Calculated properties

Crystal & Space group & Functional & Remark & Formation energy per atom [eV atom⁻¹] \\
\hline
Mn$_2$Cr$_6$Co & Immm & MACE-MPA-0 (machine-learned potential) & - & 0.09 \\
ZrSn$_2$PtSe$_8$ & C2 & HSE06 & doubtful: it includes the strain energy of another functional's geometry & -0.66 \\